DFT results

CTe2 (Pbcn), biaxially strained by -0.8% in the (001) plane | DFT-r2SCAN | calculated energy gap: 1.1 eV